Calculated properties

[HSE06 on r2SCAN+rVV10 geometries] 2H-MoS2 (P63/mmc) with Sn on 4.17% of the Mo sites (7.7×10²⁰ cm⁻³), bulk layered crystal, periodic array of neutral dopants, at the undoped r2SCAN+rVV10 lattice, site symmetry mm2, no spin-orbit coupling (remark: not checked against measurements): calculated band gap of the undoped host = 1.489 eV
[collision-limit rate theory on CCSD(T)//ωB97X-D3(BJ)] protonolysis reaction ScCl3(g) + CH3CH2OH(g) → Sc(CH3CH2O)Cl2(g) + HCl(g) (remark: the same calculation in ωB97M-V missed its lab check on rates; no saddle was found, and the real rate may be far lower; the pair may be trapped as a complex): log10 of an upper bound on the rate constant in cm³ molecule⁻¹ s⁻¹ (100 °C, high-pressure limit) = -10.2, log10 of an upper bound on the rate constant in cm³ molecule⁻¹ s⁻¹ (200 °C, high-pressure limit) = -10.1, log10 of an upper bound on the rate constant in cm³ molecule⁻¹ s⁻¹ (300 °C, high-pressure limit) = -10.0, log10 of an upper bound on the rate constant in cm³ molecule⁻¹ s⁻¹ (400 °C, high-pressure limit) = -9.9
[DD-RSH-CAM] orthorhombic Sb2Se3 (space group Pnma), Sn on Se's site, on the 4c site with 3 Sb neighbours at a mean 2.87 Å: transition level above valence band (+4/0) = 0.59 eV, transition level below conduction band (+4/0) = 0.78 eV
[G0W0@ωB97X-D3(BJ)//ωB97X-D3(BJ)] gaseous PtBr3, name: platinum tribromide (remark: not checked against measurements): binding energy of occupied level 7 (counted from the highest, with levels of like energy grouped) = 10.8 eV, binding energy of occupied level 8 (counted from the highest, with levels of like energy grouped) = 11.2 eV, binding energy of occupied level 9 (counted from the highest, with levels of like energy grouped) = 11.3 eV, binding energy of occupied level 10 (counted from the highest, with levels of like energy grouped) = 11.4 eV, binding energy of occupied level 11 (counted from the highest, with levels of like energy grouped) = 11.7 eV, binding energy of occupied level 12 (counted from the highest, with levels of like energy grouped) = 12.1 eV